formula & symmetry & functional & ΔH$_f$ [eV per atom] \\
\hline
Y$_5$Ni$_{10}$Cu$_2$ & Imm2 & DFT (r2SCAN) & -0.3 \\